Calculated properties

Within LDA+U, NiPbF6 [R-3] is found to have a maximum atom-resolved spin moment of 1.806 μB.